a mean-field microkinetic model on RPBE//rev-vdW-DF2 (worse than guessing on published processes) predicts that thermal ALD of CuAl on Al/Cu-terminated η2-CuAl(001) (axes b < c < a) from Cu(hfac)(vtms), then AlH(CH3)2 (doses: 10 Pa for 2 s then 100 Pa for 10 s, with 5 s purges, hfac: hexafluoroacetylacetonate, vtms: vinyltrimethylsilane, SiC5H12) (remark: this model missed its lab check; the precursor already loosens a ligand as it lands; the model has no sink for the precursor's carbon, so any that stays limits growth; some by-products' volatility is assumed; saturation is unsure, as dense layers rebuild the surface; the cycles deposit an excess of the co-reactant's metal, with solid Al2O3 favoured; the co-reactant alone keeps depositing its own metal) has a net Al deposition per ALD cycle at 100 °C of 14 atoms/nm², a net Cu deposition per ALD cycle at 100 °C of 0.00 atoms/nm², a net Al deposition per ALD cycle at 200 °C of 2400 atoms/nm², a net Cu deposition per ALD cycle at 200 °C of 0.00 atoms/nm², a net Al deposition per ALD cycle at 300 °C of 87000 atoms/nm² and a net Cu deposition per ALD cycle at 300 °C of 0.018 atoms/nm².
a mean-field microkinetic model on RPBE//rev-vdW-DF2 (worse than guessing on published processes) gives NiAl-on-NiAl(100) thermal ALD (Al-terminated starting surface, NiCl2 pulse then AlH(CH3)2 pulse) (doses: 10 Pa for 2 s then 100 Pa for 10 s, with 5 s purges) (remark: this model missed its lab check; growth may be false or begin too cold, as the functionals may put it too far downhill; growth from the precursor alone may be false; saturation is unsure, as dense layers rebuild the surface; self-limited growth, off the film's composition) a net Al deposition per ALD cycle at 100 °C of 0.73 atoms/nm² and a net Ni deposition per ALD cycle at 100 °C of 9.4 atoms/nm².